Computed values

Calculations on a Zn atom (bonded to 4 O; 2.90 Å from the defect) at interstitial H (charge -1; as a hydroxyl; nearest metals Zn at 2.4 Å, Ga at 2.5 Å, Ga at 2.7 Å, Zn at 2.9 Å and Zn at 2.9 Å) in amorphous InGaZnO4 with LAK on r²SCAN geometries (remark: such values missed their lab check; a learned potential made the glass; it may ionize in a larger cell; metals trap two of the electrons, and in HSE06 such forms are almost never as stable as charge +1) yield a nuclear quadrupole coupling constant C_Q of ⁶⁷Zn of 27.1 MHz.